Formula; Case; Method; Remark; D_0 [eV]
reaction P(SiH₃)₃(g) → P(SiH₃)₂(g) + SiH₃(g); -; ωB97M-V//ωB97X-D3(BJ); not checked against measurements; 3.19
reaction Mo(C₂H₄)(CO)(g) → Mo(CO)(g) + C₂H₄(g); -; r2SCAN-D4//ωB97X-D3(BJ); "not checked against measurements; a ground state's spin is unsure"; 1.71
the gas-phase dissociation GeH2(vinyl) → GeH2 + C2H3; -; B2GP-PLYP-D3(BJ)//ωB97X-D3(BJ); not checked against measurements; 2.61
the gas-phase dissociation Si(OEt)2 → Si(OEt) + OEt; -; r2SCAN-D4//ωB97X-D3(BJ); "not checked against measurements; a structure keeps a stray imaginary mode"; 4.49
reaction AlH₂(g) → AlH(g) + H(g); -; PBE0-D3(BJ)//ωB97X-D3(BJ); not checked against measurements; 2.10
gas-phase dissociation iPr-amd → CH3CNCH(CH3)2 + NiPr; parent molecule: the neutral radical of the N,N'-diisopropylacetamidinato ligand; ωB97M-V//ωB97X-D3(BJ); not checked against measurements; 3.50
reaction GeOCl₂(g) → GeOCl(g) + Cl(g); -; PBE0-D3(BJ)//ωB97X-D3(BJ); not checked against measurements; 3.27
the gas-phase dissociation N2H2 → N2H + H; parent molecule: diazene; CCSD(T)//ωB97X-D3(BJ); not checked against measurements; 2.67
gas-phase dissociation GeHMeCl → GeMeCl + H; -; CCSD(T)//ωB97X-D3(BJ); not checked against measurements; 1.84
gas-phase dissociation SiH(NHMe) → Si(NHMe) + H; -; PBE0-D3(BJ)//ωB97X-D3(BJ); not checked against measurements; 3.05
the gas-phase dissociation (CH2SiH3)2 → SiH3CH2CH2SiH2 + H; parent molecule: 1,4-disilabutane; PBE0-D3(BJ)//ωB97X-D3(BJ); not checked against measurements; 3.72
reaction RuF(OH)(g) → RuF(g) + OH(g); -; ωB97M-V//ωB97X-D3(BJ); not checked against measurements; 3.93
gas-phase dissociation HfCl(OMe)3 → HfCl(OMe)2 + OCH3; -; ωB97M-V//ωB97X-D3(BJ); not checked against measurements; 5.15
gas-phase dissociation ZnMe(hfac) → ZnMe + hfac; hfac: hexafluoroacetylacetonato; PBE0-D3(BJ)//ωB97X-D3(BJ); not checked against measurements; 4.37
gas-phase dissociation AlMe2(dmp) → AlMe(dmp) + CH3; dmp: 3-dimethylaminopropyl; B2GP-PLYP-D3(BJ)//ωB97X-D3(BJ); not checked against measurements; 3.60
reaction SbF₂Cl(g) → SbFCl(g) + F(g); -; r2SCAN-D4//ωB97X-D3(BJ); not checked against measurements; 4.80
gas-phase dissociation SiMe2(OSiH3) → SiMe(OSiH3) + CH3; -; PBE0-D3(BJ)//ωB97X-D3(BJ); not checked against measurements; 2.46
reaction RuF₂(CO)₂(g) → RuF(CO)₂(g) + F(g); -; r2SCAN-D4//ωB97X-D3(BJ); "not checked against measurements; a ground state's spin is unsure"; 3.47
gas-phase dissociation MoCp2Me2 → MoCpMe2 + Cp; -; PBE0-D3(BJ)//ωB97X-D3(BJ); "not checked against measurements; a ground state's spin is unsure"; 3.52
gas-phase dissociation Al(C5Me5)Me → AlMe + C5Me5; -; B2GP-PLYP-D3(BJ)//ωB97X-D3(BJ); not checked against measurements; 1.92
the gas-phase dissociation PH2I → PH2 + I; -; r2SCAN-D4//ωB97X-D3(BJ); not checked against measurements; 2.08
the gas-phase dissociation PdCp(NH2) → PdCp + NH2; -; r2SCAN-D4//ωB97X-D3(BJ); "not checked against measurements; a structure keeps a stray imaginary mode"; 2.48
reaction W(CO)₄(PF₃)(g) → W(CO)₃(PF₃)(g) + CO(g); -; PBE0-D3(BJ)//ωB97X-D3(BJ); not checked against measurements; 2.09